Calculated properties

Formula  System  Functional  Remark  Result
gaseous GaMe3(OMe2)  name: (dimethyl ether)trimethylgallium  r²SCAN-D4//ωB97X-D3(BJ)  not checked against measurements; the ion is at best metastable; a dipole-bound anion wouldn't show in this basis  EA_ad (anion is a loosely bound fragment complex) -0.40 eV
gaseous iPr-fmd  name: the neutral radical of the N,N'-diisopropylformamidinato ligand  CCSD(T)//ωB97X-D3(BJ)  -  EA (adiabatic) 2.04 eV
gaseous In(NMe3)  name: (trimethylamine)indium  CCSD(T)//ωB97X-D3(BJ)  not checked against measurements; more diffuse functions might bind the anion more; the ion is at best metastable; a dipole-bound anion wouldn't show in this basis  EA (adiabatic) 0.07 eV
gaseous Ti(SiH3)(OMe)2  name: dimethoxo(silyl)titanium  ωB97M-V//ωB97X-D3(BJ)  not checked against measurements  EA (adiabatic) 0.93 eV
gaseous Rh(MeCp)2  name: bis(methylcyclopentadienyl)rhodium  ωB97M-V//ωB97X-D3(BJ)  not checked against measurements; a ground state's spin is unsure  EA (adiabatic) 0.21 eV; VDE of the anion 0.92 eV
gaseous ScI(OH)  name: hydroxoiodoscandium  ωB97M-V//ωB97X-D3(BJ)  not checked against measurements  EA (adiabatic) 1.14 eV
gaseous TiF3(NH3)  name: amminetrifluorotitanium  B2GP-PLYP-D3(BJ)//ωB97X-D3(BJ)  not checked against measurements; a ground state's spin is unsure  EA_ad (anion is a loosely bound fragment complex) 0.04 eV; VDE of the anionic complex of weakly interacting fragments 1.34 eV
gaseous La(NHMe)2  name: bis(methylamido)lanthanum  ωB97M-V//ωB97X-D3(BJ)  not checked against measurements  EA (adiabatic) 0.64 eV
gaseous GaS  name: gallium monosulfide  B2GP-PLYP-D3(BJ)//ωB97X-D3(BJ)  -  EA (adiabatic) 2.69 eV
gaseous AlMe(NMe2)2  name: bis(dimethylamido)(methyl)aluminium  PBE0-D3(BJ)//ωB97X-D3(BJ)  not checked against measurements; the ion is at best metastable  EA (adiabatic) -0.12 eV; VDE of the anion 0.72 eV
gaseous MgCp(NHMe)  name: (cyclopentadienyl)(methylamido)magnesium  r²SCAN-D4//ωB97X-D3(BJ)  not checked against measurements; the ion is at best metastable  EA (adiabatic) 0.13 eV; VDE of the anion 0.70 eV
gaseous ZnMe2(SMe2)  name: (dimethyl sulfide)dimethylzinc  PBE0-D3(BJ)//ωB97X-D3(BJ)  not checked against measurements; the ion is at best metastable; a dipole-bound anion wouldn't show in this basis  EA_ad (anion is a loosely bound fragment complex) -0.03 eV
gaseous BCl  name: boron monochloride  ωB97M-V//ωB97X-D3(BJ)  not checked against measurements; more diffuse functions might bind the anion more; the ion is at best metastable  EA (adiabatic) -0.13 eV; VDE of the anion 0.09 eV
gaseous Pt(CO)(PH3)  name: carbonyl(phosphine)platinum  ωB97M-V//ωB97X-D3(BJ)  not checked against measurements  EA (adiabatic) 0.08 eV
gaseous BBr2(thf)  name: dibromo(tetrahydrofuran)boron  ωB97M-V//ωB97X-D3(BJ)  not checked against measurements  EA_ad (anion is a loosely bound fragment complex) 1.10 eV
gaseous TiCp(NH2)  name: amido(cyclopentadienyl)titanium  CCSD(T)//ωB97X-D3(BJ)  not checked against measurements; a ground state's spin is unsure; more diffuse functions might bind the anion more; the ion is at best metastable  EA (adiabatic) 0.02 eV; VDE of the anion 0.16 eV